Calculated properties

## Ga2Al4Sb3As3 (Pmm2, no. 25)
PBEsol results
remark: without LO-TO splitting
highest-frequency Γ mode without LO–TO splitting: 357 1/cm

## TiZrZn2 (P4/mmm)
HSE06 results
remark: without LO-TO splitting
highest-frequency Γ mode without LO–TO splitting: 240 1/cm

## BaMn2SbAs (I4mm, no. 107)
r2SCAN results
remark: not the ground state; doubtful: it relaxed to a cell whose proportions differ from the given one's by over 8%; without LO-TO splitting
highest-frequency Γ mode without LO–TO splitting: 200 1/cm

## SrYAl4 (I-4m2)
HISS results
remark: without LO-TO splitting
highest-frequency Γ mode without LO–TO splitting: 399 1/cm

## TaRuNi4 (F-43m)
HSE06 results
remark: doubtful; without LO-TO splitting
highest-frequency Γ mode without LO–TO splitting: 419 1/cm

## HfPd2Ag (P4/mmm)
HSE06 results
remark: without LO-TO splitting
highest-frequency Γ mode without LO–TO splitting: 185 1/cm

## RbCsAuBi (Ama2, no. 40)
HSE06 results
remark: without LO-TO splitting
highest-frequency Γ mode without LO–TO splitting: 146 1/cm

## ordered HgS0.75Se0.25 (I4/mmm, no. 139), on the lattice of Cd4S3Se
HSE06 results
remark: without LO-TO splitting
highest-frequency Γ mode without LO–TO splitting: 244 1/cm

## NaYIn2Br6 (R3, no. 146), +3.6% shear strain between [0001] and [11-20]
PBEsol results
remark: without LO-TO splitting
highest-frequency Γ mode without LO–TO splitting: 190 1/cm

## BaPtSi3 (I4mm, no. 107)
optB88-vdW results
remark: without LO-TO splitting
highest-frequency Γ mode without LO–TO splitting: 316 1/cm

## ScAu2Sn (P4/mmm, no. 123)
PET-OMat-S (machine-learned potential) results
remark: without LO-TO splitting
highest-frequency Γ mode without LO–TO splitting: 180 1/cm

## ordered SrScIn0.75Ga0.25 (I4mm, no. 107), +2% uniaxial strain along [110], other dimensions held
PET-OMat-S (machine-learned potential) results
remark: without LO-TO splitting
highest-frequency Γ mode without LO–TO splitting: 207 1/cm